DFT results

| Crystal | System | Functional | Remark | Result |
|---|---|---|---|---|
| low-density a-InGaZnO4 model with ρ = 5.24 g·cm⁻³ | quenched, defect-free, sample ID 2 | HSE06 ΔSCF on r2SCAN geometries | such values missed their lab check; a learned potential made the glass | change in the site-averaged binding-energy spacing ΔEB(O 1s − In 3d) on going from crystalline In2O3 to the sample 0.11 eV; shift in mean XPS binding energy difference (O 1s − Ga 2p), referenced to crystalline β-phase Ga2O3 -0.25 eV; change in the site-averaged binding-energy spacing ΔEB(O 1s − Zn 2p) on going from crystalline ZnO to the sample -0.26 eV |
| amorphous In-Ga-Zn-O (In:Ga:Zn = 2:1:1) | quenched, defect-free, sample ID 5 | r2SCAN ΔSCF | such values missed their lab check; a learned potential made the glass | change in the site-averaged binding-energy spacing ΔEB(O 1s − In 3d) on going from crystalline In2O3 to the sample 0.04 eV; shift in mean XPS binding energy difference (O 1s − Ga 2p), referenced to crystalline β-phase Ga2O3 -0.28 eV; change in the site-averaged binding-energy spacing ΔEB(O 1s − Zn 2p) on going from crystalline ZnO to the sample -0.26 eV |
| In2O3 (amorphous) | quenched, defect-free, sample ID 4 | r2SCAN ΔSCF | such values missed their lab check; a learned potential made the glass | change in the site-averaged binding-energy spacing ΔEB(O 1s − In 3d) on going from crystalline In2O3 to the sample -0.09 eV |
| amorphous In-Ga-Zn-O (In:Ga:Zn = 10:1:1) | quenched, defect-free, sample ID 4 | r2SCAN ΔSCF | such values missed their lab check; a learned potential made the glass | change in the site-averaged binding-energy spacing ΔEB(O 1s − In 3d) on going from crystalline In2O3 to the sample -0.16 eV; shift in mean XPS binding energy difference (O 1s − Ga 2p), referenced to crystalline β-phase Ga2O3 -0.40 eV; change in the site-averaged binding-energy spacing ΔEB(O 1s − Zn 2p) on going from crystalline ZnO to the sample -0.61 eV |
| amorphous In-Ga-Zn-O (In:Ga:Zn = 2:2:1) | quenched, defect-free, sample ID 1 | HSE06 ΔSCF on r2SCAN geometries | such values missed their lab check; a learned potential made the glass | change in the site-averaged binding-energy spacing ΔEB(O 1s − In 3d) on going from crystalline In2O3 to the sample 0.05 eV; shift in mean XPS binding energy difference (O 1s − Ga 2p), referenced to crystalline β-phase Ga2O3 -0.31 eV; change in the site-averaged binding-energy spacing ΔEB(O 1s − Zn 2p) on going from crystalline ZnO to the sample -0.16 eV |
| amorphous indium-zinc oxide (1:1 In:Zn) | quenched, defect-free, sample ID 1 | LAK ΔSCF on r2SCAN geometries | such values missed their lab check; a learned potential made the glass | change in the site-averaged binding-energy spacing ΔEB(O 1s − In 3d) on going from crystalline In2O3 to the sample 0.00 eV; change in the site-averaged binding-energy spacing ΔEB(O 1s − Zn 2p) on going from crystalline ZnO to the sample -0.55 eV |
| amorphous In-Ga-Zn-O (In:Ga:Zn = 4:1:1) | quenched, defect-free, sample ID 1 | LAK ΔSCF on r2SCAN geometries | such values missed their lab check; a learned potential made the glass | change in the site-averaged binding-energy spacing ΔEB(O 1s − In 3d) on going from crystalline In2O3 to the sample 0.00 eV; shift in mean XPS binding energy difference (O 1s − Ga 2p), referenced to crystalline β-phase Ga2O3 -0.45 eV; change in the site-averaged binding-energy spacing ΔEB(O 1s − Zn 2p) on going from crystalline ZnO to the sample -0.49 eV |
| amorphous In-Ga-Zn oxide (In:Ga:Zn = 5:1:6) | defect-free, quenched sample 4 | HSE06 ΔSCF on r2SCAN geometries | such values missed their lab check; a learned potential made the glass | change in the site-averaged binding-energy spacing ΔEB(O 1s − In 3d) on going from crystalline In2O3 to the sample -0.06 eV; shift in mean XPS binding energy difference (O 1s − Ga 2p), referenced to crystalline β-phase Ga2O3 -0.48 eV; change in the site-averaged binding-energy spacing ΔEB(O 1s − Zn 2p) on going from crystalline ZnO to the sample -0.46 eV |
| amorphous In-Ga-Zn-O (In:Ga:Zn = 1:3:6) | pristine structure | LAK ΔSCF on r2SCAN geometries | such values missed their lab check; a learned potential made the glass | change in the mean binding-energy difference O 1s less In 3d (relative to crystalline In2O3, highest of 4 quenched samples) 0.35 eV; 1-sigma scatter of the change in the average XPS binding energy difference O 1s − In 3d (4 quenched samples) 0.13 eV; change in the mean binding-energy difference O 1s less Zn 2p (relative to crystalline ZnO, mean over 4 quenched samples) -0.25 eV; change in the mean binding-energy difference O 1s less Zn 2p (relative to crystalline ZnO, lowest of 4 quenched samples) -0.26 eV; change in the mean binding-energy difference O 1s less Zn 2p (relative to crystalline ZnO, highest of 4 quenched samples) -0.23 eV; 1-sigma scatter of the change in the average XPS binding energy difference O 1s − Zn 2p (4 quenched samples) 0.01 eV |
| amorphous In-Ga-Zn-O (In:Ga:Zn = 3:1:2) | quenched, defect-free, sample ID 1 | HSE06 ΔSCF on r2SCAN geometries | such values missed their lab check; a learned potential made the glass | change in the site-averaged binding-energy spacing ΔEB(O 1s − In 3d) on going from crystalline In2O3 to the sample -0.08 eV; shift in mean XPS binding energy difference (O 1s − Ga 2p), referenced to crystalline β-phase Ga2O3 -0.43 eV; change in the site-averaged binding-energy spacing ΔEB(O 1s − Zn 2p) on going from crystalline ZnO to the sample -0.40 eV |
| amorphous In-Ga-Zn-O (In:Ga:Zn = 4:2:3) | quenched, defect-free, sample ID 6 | LAK ΔSCF on r2SCAN geometries | such values missed their lab check; a learned potential made the glass | change in the site-averaged binding-energy spacing ΔEB(O 1s − In 3d) on going from crystalline In2O3 to the sample 0.10 eV; shift in mean XPS binding energy difference (O 1s − Ga 2p), referenced to crystalline β-phase Ga2O3 -0.24 eV; change in the site-averaged binding-energy spacing ΔEB(O 1s − Zn 2p) on going from crystalline ZnO to the sample -0.21 eV |
| amorphous indium-gallium oxide (1:1 In:Ga) | pristine structure | r2SCAN ΔSCF | such values missed their lab check; a learned potential made the glass | change in the mean binding-energy difference O 1s less In 3d (relative to crystalline In2O3, highest of 4 quenched samples) 0.10 eV; 1-sigma scatter of the change in the average XPS binding energy difference O 1s − In 3d (4 quenched samples) 0.04 eV |